First-principles data

We ran r2SCAN meta-GGA on a Zn atom (neighbours O at 1.84, 1.90 and 1.98 Å; nearest metal Ga at 2.68 Å; 2.21 Å from the defect) at an O vacancy (charge +1; the missing O was bonded to 2 Ga and 2 Zn; nearest metals Ga at 1.8 Å, Zn at 2.2 Å, Zn at 2.4 Å, Ga at 3.0 Å and Zn at 3.1 Å) in a-In–Ga–Zn–O with cation ratio In:Ga:Zn = 1:3:6 (remark: a learned potential made the glass; it may ionize in a larger cell; this form is never the stable one in HSE06) and found that its s-orbital spin population in the atom's PAW sphere is 0.004 electrons, its p component of the local spin magnetization in the PAW sphere is 0.015 electrons and its spin-up minus spin-down d occupation in the atom's PAW sphere is 0.014 electrons.